Zinc replacing germanium (ZnGe) in Co₅Ge₃ in P6₃/mcm, No. 193 (1/12 substitution) was studied in r²SCAN, where its unit-cell edge length a equals 6.877 Å, its unit-cell parameter c equals 4.743 Å, its mean dopant-site bond length (CN = 9) equals 2.513 Å and its ΔV_atom/V_atom equals -0.192 %.